cristobalite-type BPO$_{4}$ [I-4], wavelength: 1064 | crystal optics for second-harmonic generation (r2SCAN's bands, shifted to HSE06's gap) | birefringence at 1064 nm 0.006; vs observed: size of the birefringence 0.0052 (at 1014 nm)